Computed values

Calculations on Au5Cu3 in P4/mmm with r²SCAN+SOC yield a density of states within about 0.2 eV of the Fermi level of 0.300 states/eV per atom.

With DFT (LDA), we obtain for a free-standing 2D crystal of TaMoReS₆ in Cm, no. 8 (layer count 2) (remark: doubtful) an electron affinity of 4.63 eV.

Calculations on Ca substituting for Mg (Ca(Mg)) in MgYSn₂ in P4/mmm, no. 123 (1 out of 8) with OFR2 yield a density of states within about 0.4 eV of the Fermi level of 0.490 states/eV per atom.

Calculations on AgCu₅ (010) in Cmmm, no. 65 (16.4 Å thick) with DFT (PBEsol) yield a surface energy of 1.93 J/m².